DFT results

At the PET-OMat-S (machine-learned potential) level, Zr4NiPt3Ge4 (space group #6) shows a G_VRH of 73.43 GPa, an aggregate Young's modulus Y (VRH) of 191.1 GPa, a Poisson's ratio (Hill) of 0.301, an isotropic aggregate V_P of 4.941 km/s, an aggregate shear-wave velocity V_S of 2.637 km/s and a Debye characteristic temperature from elastic data of 340.9 K.